Calculated properties

Task: estimate the r2SCAN result for LiHf3N4 in I4/mmm, No. 139.
Answer: G-modulus 179 GPa and E-modulus 430 GPa

Task: estimate the r2SCAN+U result for Ca6MnAl(BO3)6 in P-1, No. 2.
Answer: G-modulus 44 GPa and E-modulus 114 GPa

Q: What does r2SCAN give for BaLaPd2As2 in P-3m1, No. 164?
A: The G-modulus is 35 GPa and the E-modulus is 90 GPa.

Q: What does r2SCAN+rVV10 give for stannite Cu2CdSnS4 in I-42m?
A: The G-modulus is 25 GPa and the E-modulus is 67 GPa.

Task: estimate the r2SCAN+rVV10 result for Er7Ni2Te2 in Imm2, No. 44.
Answer: G-modulus 35 GPa and E-modulus 90 GPa

Q: What does r2SCAN+rVV10 give for ErTeI in Pmmn, No. 59?
A: The G-modulus is 16 GPa and the E-modulus is 38 GPa.

Q: What does r2SCAN give for Ca3Au7Sn2Ge2 in Imm2, No. 44?
A: The G-modulus is 26 GPa and the E-modulus is 72 GPa.

Q: What does r2SCAN give for Pr2Co15Al2 in R-3m, No. 166?
A: The G-modulus is 52 GPa and the E-modulus is 140 GPa.

Q: What does r2SCAN give for Ba5Al5Pb in P-6m2, No. 187?
A: The G-modulus is 20 GPa and the E-modulus is 50 GPa.

Task: estimate the r2SCAN result for Al2SbAs in I-42d, No. 122.
Answer: G-modulus 38 GPa and E-modulus 96 GPa

Task: estimate the r2SCAN+rVV10 result for HgZn4S5 in R3m, No. 160.
Answer: G-modulus 29 GPa and E-modulus 76 GPa

Task: estimate the r2SCAN result for V5Al2C3 in R-3m.
Answer: G-modulus 152 GPa and E-modulus 364 GPa

Task: estimate the r2SCAN result for Ba4Ti3O10 in Fmm2.
Answer: G-modulus 56 GPa and E-modulus 143 GPa

Q: What does r2SCAN give for Sc3Te2Se2 in C2/m, No. 12?
A: The G-modulus is 36 GPa and the E-modulus is 88 GPa.

Q: What does r2SCAN+rVV10 give for Sr2MgH6 in P-3m1, No. 164?
A: The G-modulus is 41 GPa and the E-modulus is 96 GPa.

Task: estimate the r2SCAN+rVV10 result for pyrite-type GeO2.
Answer: G-modulus 174 GPa and E-modulus 435 GPa
In experiments on GeO2 (amorphous), the Young's modulus is 43 GPa. In experiments on GeO2 (amorphous, vitreous), the shear modulus is 18.1 GPa (298 K).